Calculated properties

## clean (001)-oriented C54 TiSi₂ surface, N atom (in C6H18N3Ti; bonded to 2 C and Ti) of reacted TiCp(NMe2)3 (split into C6H18N3Ti (on Si and Ti) and C5H5 (on Ti)), coverage 0.64 × 10¹⁴ cm⁻²
PBEsol ΔSCF on r²SCAN+rVV10 geometries results
remark: its lab check passed, but had no case like this; the thin slab distorts; the surface is metastable, as it has a lower form; other products may be lower; a charge-transfer final state, so the main line may lie higher
core-level N 1s binding energy (from the Fermi level, calibrated to one measured line): 398.04 eV

## HfZrO₄ (HZO) in Pc, no. 7, W_Hf–La_Zr complex, polar orthorhombic phase, Hf and Zr in alternate (001) planes, charge -2, spin 3/2, about C1 symmetry, nucleus: O with 2 Zr at 2.01 to 2.14 Å and 1 W at 2.06 Å, 2.06 Å from the atom with the most spin
DFT-HSE06 results
remark: the sign means little, as η is near 1
quadrupole coupling eQVzz/h of ¹⁷O: -2.04 MHz
field-gradient asymmetry η: 1

## ZrO₂:(Sr,Mo) in the polar Pca2₁ phase, on 6.25% and 6.25% of cation sites respectively, zero pressure, single Zr₂₈Sr₂Mo₂O₆₄ SQS realization, uniform (no nucleation or domain walls) switching through the tetragonal phase
DFT-PBEsol results
remark: the same calculation in r2SCAN+rVV10 missed its lab check; probably an upper bound; real films switch at far lower fields
intrinsic coercive field from the path's steepest slope (forward): 8.4 MV/cm
intrinsic coercive field from the path's steepest slope (backward): 8.9 MV/cm

## fluorinated wurtzite ZnO(10-10) with 11.9 F per nm², C atom (bonded to 3 H and C) of intact adsorbed EtOH, coverage 0.75 × 10¹⁴ cm⁻²
r²SCAN+rVV10 results
remark: the surface is metastable, as it has a lower form
bond length C-H: 1.09 Å
bond length C-C: 1.51 Å
height above the adsorbate-free surface's top heavy atom: 1.9 Å

## Sb on Se's site in free-standing monolayer 1T-SnSe2
rev-vdW-DF2 results
remark: a shallow level, mostly set by the cell's size; depends on the cell's size; such values missed their lab check
transition level above valence band (+1/0): 0.40 eV
transition level below conduction band (+1/0): 0.31 eV
transition level relative to the vacuum level (+1/0): -5.77 eV

## reaction Rh(hfac)(CO)₂* → Rh(hfac)(CO)* + CO* on Rh(111) precovered with 23.5 B per nm², 1.57 nm² cell, hfac: hexafluoroacetylacetonate
harmonic transition-state theory on rev-vdW-DF2 results
remark: this method missed its lab check on clean surfaces' barriers; the surface itself rearranges; the layer has a lower arrangement that the search missed; the barrier may be too high, as the path starts above the reactants' lowest state; the search may have missed a lower arrangement of the layer; may be too fast, as any rise to the separated fragments isn't counted
log10 of the forward rate constant in s⁻¹ (200 °C): 6.4
log10 of the forward rate constant in s⁻¹ (300 °C): 7.5
log10 of the forward rate constant in s⁻¹ (400 °C): 8.2

## amorphous InGaZnO_x (In/Ga/Zn molar ratio 5/1/6), Zn atom (bonded to 4 O; 3.71 Å from the defect) at an O vacancy (charge +2; the missing O was bonded to 1 In and 3 Zn; nearest metals Zn at 2.2 Å, In at 2.3 Å, Zn at 2.3 Å, Zn at 2.9 Å and Zn at 3.7 Å)
DFT-r2SCAN results
remark: not checked against measurements; a learned potential made the glass; includes a lasting rearrangement of the glass; without the cell's charged background, about 0.2 eV higher per unit of positive charge; with the core hole its sign may differ
initial-state Zn 1s binding-energy shift (relative to its element's mean in the defect-free film): 0.07 eV
initial-state Zn 1s binding-energy shift (relative to the same atom without the defect): 0.12 eV

## second TS in the aqueous Sn-O bond-breaking reaction between H₃PO₄ and the Sn(OH)₃-OSn(OH)₃ cluster model of SnO₂, 6 further explicit waters, etchant at 1 mol/L, a path on which the metal first binds the new group; at this point: Sn-O forms and Sn-O breaks
ωB97M-V/SMD//B3LYP-D4 results
Sn-O Wiberg bond order (bond to the leaving group): 0.07
intrinsic atomic orbital charge on the central Sn: 1.94 e
intrinsic atomic orbital charge on the leaving O: -0.93 e
Sn-O Wiberg bond order (forming bond): 0.25